a C vacancy near the interface of SiO2 on 4H-SiC(11-20), 6.9 Å into the 4H-SiC from interface 1, at a site bonded to 4 Si
functional: r²SCAN
remark: one site in one model; the same calculation in HSE06 missed its lab check
trap energy ET − EV for the +2/+1 transition, with EV of 4H-SiC: 1.14 eV
trap energy ET − EV for the +1/0 transition, with EV of 4H-SiC: 1.34 eV
trap energy ET − EV for the 0/-2 transition, with EV of 4H-SiC: 2.33 eV